crystal & system & functional & remark & energy of a shear domain wall (Frenkel-Kontorova model) [eV/nm] & energy of a tensile domain wall (Frenkel-Kontorova model) [eV/nm] & width of a tensile domain wall (Frenkel-Kontorova model) [nm] \\
\hline
a bilayer of α-In2Se3 (fourfold side up) on α-In2Se3 (fourfold side down) sliding from AbBcA BaCcB to AbBcA CbAaC stacking & at -2% biaxial strain, sites lettered from the bottom, anions in capitals & optB86b-vdW & not checked against measurements; a layer's own planes slip at some shifts, so it may keep its form only by symmetry; sensitive to the choice of valence shells & 0.645 & 1.224 & 6.32 \\